Calculated properties

According to PBEsol at r²SCAN's lattice, the N_O–Al_Hf center in ordered Hf₀.₅Zr₀.₅O₂ in Pc (polar ortho. phase, Hf and Zr (001) planes stacked alternately, O site of coordination number 3, net charge +3, C1 defect symmetry) has a ⟨d(N–O)⟩ over 2 O neighbors of the defect N of 1.345 angstrom and a ⟨d(Al–O)⟩ over 3 O neighbors of the defect Al of 1.836 angstrom.